Computed values

| Crystal | Symmetry | Functional | Result |
|---|---|---|---|
| orthorhombic LaBeH5 | Imm2, No. 44 | r2SCAN | ⟨V_Bader⟩(La) 19.2 Å³; ⟨V_Bader⟩(Be) 1.9 Å³; ⟨V_Bader⟩(H) 7.8 Å³ |
| Mg6Ag10In | P-31m | r2SCAN | ⟨V_Bader⟩(Mg) 6.2 Å³; ⟨V_Bader⟩(Ag) 24.9 Å³; ⟨V_Bader⟩(In) 27.3 Å³ |